{"compound": "hexagonal Ti₂P", "space_group": "P6̄2m", "method": "r2SCAN", "remark": "metallic, and in good metals electrons carry most of the heat", "electronic thermal conductivity by Wiedemann Franz at 300 K [W/(m K)]": 5.0, "bulk over shear modulus": 1.76, "longitudinal sound speed [km/s]": 7.82, "transverse sound speed [km/s]": 4.44, "mean sound speed [km/s]": 4.94, "Debye temperature [K]": 601, "minimum lattice thermal conductivity [W/(m K)]": 1.5}
{"compound": "TaV2C2", "space_group": "R-3m", "method": "r2SCAN", "remark": "metallic, and in good metals electrons carry most of the heat", "electronic thermal conductivity by Wiedemann Franz at 300 K [W/(m K)]": 42, "bulk over shear modulus": 1.85, "longitudinal sound speed [km/s]": 6.87, "transverse sound speed [km/s]": 3.85, "mean sound speed [km/s]": 4.28, "Debye temperature [K]": 572, "minimum lattice thermal conductivity [W/(m K)]": 1.6}